CaGa2O4 (space group #33), Ni-on-Ga substitution (NiGa), site 4a at 0.15 0.24 0.35 by r2SCAN with HSE06 band edges (remark: further charges may be stable) => (0/+1) CTL above the VBM 1.19 eV, (0/+1) CTL below the CBM 3.68 eV, (-1/0) CTL above the VBM 2.92 eV, (-1/0) CTL below the CBM 1.96 eV
wurtzite CdTe (space group P63mc), Cr on Cd's site by HSE06 => (0/+1) CTL above the VBM 0.04 eV, (0/+1) CTL below the CBM 1.58 eV, (-1/0) CTL above the VBM 1.38 eV, (-1/0) CTL below the CBM 0.23 eV; vs experimental value: CdTe (F-43m): defect level above the valence band 1.3 eV (for Cr, single acceptor (0/-))